Compound; Symmetry; Case; Functional; Remark; Result
silver interstitial in amorphous Ru₅₀Ta₅₀; -; relaxed from the largest voids, mean over sites; PBEsol on r2SCAN geometries; "the same calculation in r2SCAN missed its lab check; a learned potential made the glass; some hops end in hardly any well; single hops understate the barrier to diffusion"; smallest single-jump activation barrier 1.39 eV
In-Ga-Zn oxide (amorphous, 4:2:3 metal atomic ratio); -; O atom (bonded to 3 In and 1 Ga at 1.86 to 2.40 Å), defect-free, quenched sample 2; HSE06 on r2SCAN geometries; "such values missed their lab check; a learned potential made the glass"; ¹⁷O quadrupole coupling constant (C_Q) 2.86 MHz
gas-phase reaction TaF5(PH3) → TaF5 + PH3; -; -; a collision-limit estimate on r2SCAN-D4//PBE0-D3(BJ); not checked against measurements; "log10 of an upper bound on the high-pressure rate constant in s⁻¹ at 200 °C 10.3; log10 of an upper bound on the high-pressure rate constant in s⁻¹ at 300 °C 11.3; log10 of an upper bound on the high-pressure rate constant in s⁻¹ at 400 °C 12.0"
decomposition of adsorbed Rh(CH₂CHCH₂)(CO)₂ to adsorbed Rh(CH₂CHCH₂)(CO) and adsorbed CO on the Rh(211) surface; -; -; harmonic transition-state theory on rev-vdW-DF2; this method missed its lab check on barriers; "log₁₀ of the forward rate constant kf (s⁻¹) at 200 °C 12.0; log₁₀ of the forward rate constant kf (s⁻¹) at 300 °C 12.2; log₁₀ of the forward rate constant kf (s⁻¹) at 400 °C 12.4; common logarithm of the rate constant of the back reaction in s⁻¹ per site, at 300 °C and unit coverages 8.5; common logarithm of the reaction probability per molecule striking the surface from the gas at 300 °C 0.0"
In-Ga-Zn oxide (amorphous, 2:2:1 metal atomic ratio); -; "Ga atom (bonded to 5 O; 3.77 Å from the defect) at interstitial H (charge -1; as H on metal; nearest metals In at 1.9 Å, In at 2.0 Å, In at 2.2 Å, Zn at 2.9 Å and Ga at 3.2 Å)"; r2SCAN; "such values missed their lab check; a learned potential made the glass; usually not the lowest form at this charge"; "⁷¹Ga C_Q 13.6 MHz; asymmetry parameter η of the electric field gradient tensor 0.31"
hydrogen-terminated Si(110) surface; -; "reaction GeH3SiH3(g) + H* → SiH3* + GeH4(g) (exchange with a surface group; the molecule's Si atom gives one of its own H atoms to the leaving group, and takes the surface's) at a surface Si atom, 1.25 nm² cell"; transition-state theory on HSE06-D3(BJ)//r2SCAN+rVV10 with a ωB97M-V cluster correction; not checked against measurements; log_10 k(800 °C) for barrier crossing by the adsorbed reactant (k in s⁻¹) 3.3
Ga(C₆H₅N₃)(OH)(H₂O)₄²⁺ (aq); -; "octahedral, singlet, ligand bound by 1 ring N, protonated at ring N; ligand, in any protonation state: benzotriazole"; B3LYP-D4/C-PCM with no outer waters; -; "gallium–ring nitrogen bond length 2.043 Å; d(Ga–OH) 1.851 Å; shortest Ga–Ow bond distance 2.053 Å; d_max(Ga–OH2) 2.081 Å"
low-density amorphous SiO₂ network; -; one Kr atom, at one cell's lowest site, centred 3.42 Å from the nearest atom of the undisturbed glass, closest contact Kr to O 3.44 Å; rev-vdW-DF2 on r2SCAN+rVV10 geometries; "not checked against measurements; the glass is a bond-switching model"; E_sol (vs. free gas, < 0 if bound) -0.23 eV
the reaction MoO2Cl2* + H* → MoO2Cl* + HCl* on Mo/Si-terminated tetragonal MoSi2(110); -; -; RPBE//rev-vdW-DF2; this method puts whole depositions too far uphill; reaction energy for separately adsorbed reactants and products 1.02 eV
fluorite-type CoSi₂; Fm3̄m; vacancy–palladium defect pair (VCo–PdCo), in the lowest form on its migration path; r2SCAN; not checked against measurements; defect relaxation volume 3.8 Å³
YF₃ bulk; Pnma; etch reaction YF3(s) + H(Me2amd)(g) → YF2(Me2amd)(g) + HF(g) (Me2amd = N,N'-dimethylacetamidinate); rev-vdW-DF2//r2SCAN+rVV10; only r2SCAN+rVV10 has a lab check's verdict; overall ΔE per removed atom 4.13 eV
interstitial H₂ molecule in amorphous In-Ga-Zn oxide (In:Ga:Zn = 3:2:1); -; mean over sites beside voids; DD-PBE0; "a learned potential made the glass; not checked against measurements"; "lowest single-hop barrier for H₂ dissociation into a metal-bound H and a hydroxyl in charge state 0 0.56 eV; minimum activation energy for a single H₂ diffusion jump in the 0 charge state 1.06 eV"